Simulation summary

| crystal | space group | case | functional | remark | result |
|---|---|---|---|---|---|
| Nb₂VMo | #225 | (110) facet, 6.7 Å film | DFT (r2SCAN) | - | density of states within about 0.2 eV of the Fermi level 1.234 states/eV per atom |
| Ir₅Pt | #65 | (010) facet, 17.3 Å film | HSEsol | - | density of states within about 0.2 eV of the Fermi level 0.881 states/eV per atom |
| Sr₃Co₂O₄Cl₂ | #139 | (101) facet, 3.8 Å film | DFT (LDA) | - | density of states within about 0.2 eV of the Fermi level 0.868 states/eV per atom; spin polarisation near the Fermi level -86.51 %; largest spin moment on one atom 2.352 μB |
| Sc₃Ru₂NiSn₃ | #189 | (101̄0) facet, 12.8 Å film | hybrid DFT (HSE06) | - | density of states within about 0.2 eV of the Fermi level 0.619 states/eV per atom |
| BaCo₂Si₂ | - | (101) slab, about 11 Å thick (on the ordered crystal's own axes), with Ge for the outermost Si | DFT (r2SCAN) | - | density of states within about 0.2 eV of the Fermi level 0.410 states/eV per atom; spin polarisation near the Fermi level -1.74 %; largest spin moment on one atom 1.163 μB |
| ordered CoGe₀.₂Si₀.₈ | #83 | (110) facet, 13.6 Å film | DFT (r2SCAN) | - | density of states within about 0.2 eV of the Fermi level 0.383 states/eV per atom |
| B19′ NiTi | - | (001) facet, 18.6 Å film | rMS-RPBEl | - | density of states within about 0.2 eV of the Fermi level 0.629 states/eV per atom |
| CaRuRhC₂ | #119 | (100) facet, 7.4 Å film | r²SCAN+SOC | - | density of states within about 0.2 eV of the Fermi level 0.292 states/eV per atom |
| CaRh₂Al₂ | #127 | (100) facet, 3.7 Å film | hybrid DFT (HSE06) | - | density of states within about 0.2 eV of the Fermi level 0.331 states/eV per atom |
| ScAl₂Si | #119 | (100) facet, 9.7 Å film | DFT-PBEsol | - | density of states within about 0.2 eV of the Fermi level 0.500 states/eV per atom |
| CaIr₂SiGe | #129 | (100) facet, 4.1 Å film | DFT-PBEsol | - | density of states within about 0.2 eV of the Fermi level 0.514 states/eV per atom |
| ordered W₀.₂₅Mo₀.₇₅Ru | #187 | (112̄0) facet, 5.5 Å film | AM05 | - | density of states within about 0.2 eV of the Fermi level 1.108 states/eV per atom |
| Ni₃InAl₂ | #123 | (110) facet, 8.3 Å film | GAM | - | density of states within about 0.2 eV of the Fermi level 0.487 states/eV per atom |
| WMo₂Ru₃ | #187 | (112̄0) facet, 4.1 Å film | GAM | - | density of states within about 0.2 eV of the Fermi level 1.361 states/eV per atom |
| Ru3ZnSi2 | P4/mmm | (101) surface, 11.1 Å film | MS-PBEl | doubtful | density of states within about 0.2 eV of the Fermi level 0.615 states/eV per atom |
| MgYPdAu | F-43m | (110) surface, 11.9 Å film | WC | - | density of states within about 0.2 eV of the Fermi level 0.622 states/eV per atom |